Compound; Space group; Case; Theory; Remark; Result
In5AlSb6; P1; zinc dopant on an indium site (site 1 of 5), 1 out of 10; LAK; doubtful: it includes the strain energy of another functional's geometry; substitution energy 0.68 eV
GaAlO3; R3c; -; MACE-MPA-0 (machine-learned potential); -; highest zone-centre vibration of the computed cell 687.0 cm⁻¹